- beta-Sb2Te3: PET-OMat-S+D3(BJ) (machine-learned potential) heat of formation -0.08 eV/atom; vs observed: Sb2Te3 (rhombohedral, R-3m): formation enthalpy = -56.5 kJ/mol (298 K)